Compound; System; Method; Remark; ²⁷Al Fermi contact coupling A_iso [MHz]; b(²⁷Al) = (A_∥ − A_iso)/2 [MHz]
aluminum nitride; missing N atom neighboring Mg incorporated on the Al sublattice, charge -1, spin 1/2, about Cs symmetry, nucleus: Al with 4 N at 1.88 to 1.89 Å, 3.04 Å from the atom with the most spin; r²SCAN on HSE06 geometries; the isotropic part lacks core polarization; 19.1; 1.54